formula & system & functional & remark & result \\
\hline
Pd segregated to the coincidence interface between Cu(111) and Al-terminated wurtzite AlN(0001) & one solute atom per 0.72 nm², matched at 13:9 surface cells, rotated by 13.9°, AlN strained by -2.2% and -2.2% & r2SCAN & not checked against measurements; an idealized interface, with no sites tried inside the AlN; the conductor would break within itself first; includes a transfer of charge that parted faces wouldn't have & free-surface segregation energy from a substitutional site in bulk Cu (negative if bound) (solute on the AlN fracture surface) -0.96 eV \\
In at the Cu Σ11 (332) symmetric tilt GB with [1-10] tilt axis (fcc) & one solute atom per 1.20 nm² & r2SCAN & not checked against measurements & free-surface segregation energy from a substitutional site in bulk Cu (negative if bound) (solute left where the cleavage finds it) -1.20 eV \\
Mo at the Cu/TiN coincidence phase boundary with (111) planes facing each other and Ti-terminated TiN & one solute atom per 0.66 nm², matched at 4:3 surface cells, rotated by 30°, TiN strained by -2.4% and -2.4% & r2SCAN & not checked against measurements; an idealized interface, with no sites tried inside the TiN; the conductor would break within itself first & free-surface segregation energy from a substitutional site in bulk Cu (negative if bound) (solute on the TiN fracture surface) 0.04 eV \\
interfacial Zn at coincident Cu(111)/3C-SiC(-1-1-1) (C-terminated) & one solute atom per 0.72 nm², matched at 13:9 surface cells, rotated by 13.9°, SiC strained by -1.4% and -1.4% & r2SCAN & not checked against measurements; an idealized interface, with no sites tried inside the SiC; includes a transfer of charge that parted faces wouldn't have & free-surface segregation energy from a substitutional site in bulk Cu (negative if bound) (solute on the SiC fracture surface) -0.44 eV \\
Hf dopant at the coincidence-site-lattice interface between Cu(111) and two stacked graphene sheets & one solute atom per 0.66 nm², matched at 12:13 surface cells, rotated by 16.1°, graphene strained by -1.5% and -1.5% & r2SCAN+rVV10 & not checked against measurements; an idealized interface, with no sites tried inside the graphene & free-surface segregation energy from a substitutional site in bulk Cu (negative if bound) (solute on the graphene fracture surface) 4.90 eV \\